Calculated properties

DFT (r2SCAN) predicts that Y2FeCoSi4 in Amm2 has an electrons per atom (filled shells, Y 4d) of 2.2, a band centre from the Fermi level (filled shells, Y 4d) of -2.86 eV, an electrons per atom (filled shells, Fe 3d) of 7.0, a band centre from the Fermi level (filled shells, Fe 3d) of -2.13 eV, an electrons per atom (filled shells, Co 3d) of 8.1 and a band centre from the Fermi level (filled shells, Co 3d) of -1.81 eV.
r2SCAN+U+rVV10 predicts that Cu2Fe2Br7 in C2/c has an electrons per atom (filled shells, Cu 3d) of 9.7, a band centre from the valence band top (filled shells, Cu 3d) of -1.46 eV, an electrons per atom (filled shells, Fe 3d) of 6.2, a band centre from the valence band top (filled shells, Fe 3d) of -4.29 eV, an electrons per atom (filled shells, Br 4p) of 5.5 and a band centre from the valence band top (filled shells, Br 4p) of -2.72 eV.